La4Au3Zn in Pmm2
functional: DFT-PBEsol
wavenumber of the lowest-lying optical phonon at the Brillouin zone centre (negative if imaginary): 17.78 cm^-1

C9H5F3MoO3 in P1, #1, pressure: 4 GPa
functional: HSE06+D3(BJ)
wavenumber of the lowest-lying optical phonon at the Brillouin zone centre (negative if imaginary): 55.64 cm^-1

Co4CuIn in F-43m, #216
functional: MACE-MPA-0 (machine-learned potential)
wavenumber of the lowest-lying optical phonon at the Brillouin zone centre (negative if imaginary): 88.74 cm^-1

SrPdBi2O6 in R3, #146
functional: MACE-MPA-0 (machine-learned potential)
wavenumber of the lowest-lying optical phonon at the Brillouin zone centre (negative if imaginary): 75.55 cm^-1

Mg4PtCu3 in P4/mmm, #123
functional: SevenNet-0 (machine-learned potential)
wavenumber of the lowest-lying optical phonon at the Brillouin zone centre (negative if imaginary): 49.61 cm^-1

Ag6O2ClBr in Cmmm
functional: DFT-PBEsol
wavenumber of the lowest-lying optical phonon at the Brillouin zone centre (negative if imaginary): -66.77 cm^-1

PtCuGaCd in F-43m
functional: DFT-HSE06
wavenumber of the lowest-lying optical phonon at the Brillouin zone centre (negative if imaginary): 89.46 cm^-1

ReZrSe4 in Cmmm, #65
functional: PET-OMat-S (machine-learned potential)
wavenumber of the lowest-lying optical phonon at the Brillouin zone centre (negative if imaginary): 19.61 cm^-1

Cd2CoPtN in P4/mmm, #123
functional: HSEsol
wavenumber of the lowest-lying optical phonon at the Brillouin zone centre (negative if imaginary): -45.76 cm^-1

C28H22O2S4 in P2_1/c, #14, pressure: 1 GPa
functional: HSE06+D3(BJ)
remark: doubtful: the cell isn't fully relaxed
wavenumber of the lowest-lying optical phonon at the Brillouin zone centre (negative if imaginary): 18.80 cm^-1

Y2FeO4 in I4/mmm
functional: SevenNet-l3i5 (machine-learned potential)
wavenumber of the lowest-lying optical phonon at the Brillouin zone centre (negative if imaginary): -146.8 cm^-1

NdGeSi in Cmcm, #63
functional: MACE-MPA-0 (machine-learned potential)
wavenumber of the lowest-lying optical phonon at the Brillouin zone centre (negative if imaginary): 32.02 cm^-1

Fe4CoPd3 in P4/mmm, #123
functional: PET-OMat-S (machine-learned potential)
wavenumber of the lowest-lying optical phonon at the Brillouin zone centre (negative if imaginary): 66.34 cm^-1

Hg4Zn4Se7Te in P3m1, #156
functional: PET-OMat-S (machine-learned potential)
wavenumber of the lowest-lying optical phonon at the Brillouin zone centre (negative if imaginary): 12.93 cm^-1

HfMnIr in Imma, #74
functional: PET-OMat-S (machine-learned potential)
wavenumber of the lowest-lying optical phonon at the Brillouin zone centre (negative if imaginary): 67.81 cm^-1

W4MoGe3 in I4/mcm
functional: DFT-PBEsol
wavenumber of the lowest-lying optical phonon at the Brillouin zone centre (negative if imaginary): 82.97 cm^-1